Simulation summary

When CuCs2F6 (Fm-3m) (-3% biaxial strain parallel to (001)) is calculated with DFT (PBEsol), the net moment is 0.11 μB/atom.

We ran PBE+D4 on ordered Mg0.2Cd0.2Zn0.6Te (R3m) and found that its mean electron mass is 0.09 m_e.

When Ga2MgLiGe2 (P3m1) ([0001], [1-100] shear strain component = +6.75%) is calculated with DFT-LDA, the density of states within about 0.2 eV of the Fermi level is 0.297 states/eV per atom.

We ran DFT (PBE) on Li2TiMoO6 (Pmm2) (remark: doubtful) and found that its mean electron mass is 0.67 m_e.

When NaLi3C2O6 (C2/m) is calculated with HSE06@PBE, the calculated band gap is 5.76 eV.

We ran HSE06+D3(BJ) on B-Nb2O5 (uniaxial ε_[010] = +1.6%, ε_⊥ = 0) and found that its calculated smallest direct gap is 4.159 eV. Experimentally, unstrained Nb2O5 (orthorhombic, Pbam) has a band gap of 3.5 eV.

When GaCu2Ag (F-43m) is calculated with r2SCAN+rVV10, the density of states within about 0.2 eV of the Fermi level is 0.255 states/eV per atom and the mean Fermi velocity is 12.71 10⁵ m/s.

We ran revTPSS on Ru2HfY (P4/mmm) (-3.6% biaxial strain parallel to (001)) and found that its calculated band gap is 0.00 eV.

When Ti6CN5 (P-3m1) is calculated with WC, the volume is 9.5 Å³/atom.

When Cu2O (Pn-3m) is calculated with DFT (PBE), the lattice constant a is 4.309 Å, the density is 5.941 g/cm³, the mean distance to the nearest neighbour is 1.866 Å, the shortest distance from Cu to its first shell of neighbours is 1.866 Å and the longest distance from Cu to its first shell of neighbours is 1.866 Å. Experiment gives it a = 4.26 Å (cubic) and a density of 6.1 g/cm³.

We ran DFT (PBEsol) on Sr2HfPbO6 (I4/m) (on the lattice of Sr2HfRuO6) and found that its calculated smallest direct gap is 3.325 eV.

We ran DFT (PBE) on W2VNb (P2/m) (P2/m-type order, 75% pairs of dissimilar atoms) and found that its lattice constant a is 2.742 Å, its lattice constant b is 4.485 Å, its lattice constant c is 5.249 Å, its density is 13.36 g/cm³ and its mean distance to the nearest neighbour is 2.710 Å.

We ran DFT (PBE) on MnVB (Fmmm) (with the lattice vectors of NbMnB) and found that its density of states within about 0.2 eV of the Fermi level is 0.937 states/eV per atom, its spin polarisation near the Fermi level is 31.08 % and its largest spin moment on one atom is 1.229 μB.

We ran HSE06@PBE on a sheet of WMoTe4 (-1.2% biaxial strain in its plane) and found that its calculated smallest direct gap is 1.657 eV.

We ran DFT (PBE) on MnTmSi3 (Cmmm) and found that its volume is 16.7 Å³/atom.

We ran DFT (PBE) on Ni3PdSi4 (Pm) (+1% axial strain in the [100] direction) and found that its density of states within about 0.2 eV of the Fermi level is 0.317 states/eV per atom, its energy relative to the unstrained cell is 0.766 meV/atom and its uniaxial stress, positive in tension is 1.995 GPa.